First-principles data

CoNi₂RhAl₄ (Pmmm) | GGA-PBEsol | DOS near EF (about ±0.4 eV) 0.493 states/eV per atom
Sr₃CdIrO₆ (R3̄c), (0001) in-plane biaxial strain of +1.6% | r²SCAN (remark: doubtful) | DOS near EF (about ±0.4 eV) 0.294 states/eV per atom | near-EF spin polarization -72.94 %
Pt₂Al₉ (P2₁/c), (001) in-plane biaxial strain of +1.5% | GGA-PBEsol | DOS near EF (about ±0.4 eV) 0.283 states/eV per atom | average in-plane normal stress (+ tensile, − compressive) 3.223 GPa
ordered NbW₀.₅Mo₀.₅S₄ (P3m1), biaxially strained by +3% in the (0001) plane, cell otherwise fixed | r²SCAN+D3(BJ) (remark: doubtful) | DOS near EF (about ±0.4 eV) 0.357 states/eV per atom
Pb₃Si₄C₃Ge₄ (R3m), using the Sn₃Si₄C₃Ge₄ cell parameters | GGA-PBEsol | DOS near EF (about ±0.4 eV) 0.284 states/eV per atom
antiperovskite Co₃ZnN, AFM, alternating (111) planes | GGA-PBE | DOS near EF (about ±0.4 eV) 1.149 states/eV per atom | highest spin magnetic moment among all atomic sites 0.413 μ_B | E − E(FM start) 33.04 meV per Co atom
nickel cobalt sulfide (Fd3̄m), +3% [001] uniaxial strain, lateral dimensions fixed | GGA-PBE | DOS near EF (about ±0.4 eV) 0.572 states/eV per atom
Ga₃N₂As (P3m1) | GGA-PBEsol (remark: doubtful) | DOS near EF (about ±0.4 eV) 0.134 states/eV per atom